Within PBEsol, filled β-cristobalite-type CsTaN2 (Fd-3m) is found to have a B0 of 109 GPa.
tetragonal ScSb2O4Cl (P4/mmm) was studied in PBEsol, where its B0 equals 93 GPa.
Within PBEsol, Ca2MgCo2 (Immm) is found to have a B0 of 56 GPa.
Within PET-OMat-S (machine-learned potential), tetragonal PtPdSb4 (P4/mmm) is found to have a B0 of 101 GPa.
tetragonal Mn2Ta2CSi2 (I4/mmm) was studied in HSE06 (remark: doubtful), where its B0 equals 158 GPa.
monoclinic Ba2Mg4Si3GeO14 (Pm) was studied in MACE-MPA-0 (machine-learned potential), where its B0 equals 78 GPa.
Within PBEsol, rhombohedral Sb6MoO12 (R-3) is found to have a B0 of 35 GPa.
PtPdNi5 (Imm2) was studied in EAM (force field), where its B0 equals 184 GPa.